DFT results

Compound & Functional & Remark & E$_{F}$(300 K) [eV] & Acceptor level E$_{A}$ [eV] & log10 of the number of compensating elementary charges per cm³ & log10 of the solid solubility limit in atoms/cm³ & Chemical-potential supersaturation [eV] \\
\hline
(Al, Si)-codoped GeO$_{2}$ (10^19.8 and 10^17.8 cm⁻³, respectively) grown at 950 °C, an anion share of 1 and a hydrogen partial pressure of 10^0 bar & r2SCAN & hydrogen from H2 or its compound with the anion, whichever gives it the lower chemical potential & 0.0182 & 0.112 & 15.75 & 20.38 & -0.185 \\